| compound | symmetry | method | DOS within ~0.2 eV of E_F [states/eV per atom] | spin polarisation near the Fermi level [%] | Hill shear modulus [GPa] | Hill-averaged Young's modulus [GPa] | stiffness matrix element C11 [GPa] | stiffness matrix element C12 [GPa] |
|---|---|---|---|---|---|---|---|---|
| KBaTi₂O₆ | Fm3̄m, No. 225 | PBEsol | 0.457 | -36.31 | 99.47 | 249.3 | 314.1 | 95.35 |